[ωB97X-D3(BJ)] gaseous Te(SiMe3)F, name: fluoro(trimethylsilyl)tellurium: interatomic distance d(Te-Si) = 2.491 angstrom, interatomic distance d(Te-F) = 1.936 angstrom, fluorine–tellurium–silicon angle = 92 degrees
[ωB97X-D3(BJ)] gaseous Te(SiH3)⁻, singlet, anion of: (silyl)tellurium: interatomic distance d(Te-Si) = 2.404 angstrom